{"formula": "h-BN", "sg": "P63/mmc", "case": "B on N's site next to a vacancy of N, at the measured lattice, charge 0, spin 1/2, about Cs symmetry, nucleus: B with 2 N at 1.43 to 1.44 Å and 1 B at 1.58 Å, 1.58 Å from the atom with the most spin", "xc": "HSE06", "quadrupole coupling eQVzz/h of ¹¹B [MHz]": 4.68, "field-gradient asymmetry η": 0.62, "net spin on the atom (in its Voronoi cell) [electrons]": 0.052, "net s spin on the atom (in its PAW sphere) [electrons]": -0.002, "net p spin on the atom (in its PAW sphere) [electrons]": 0.013}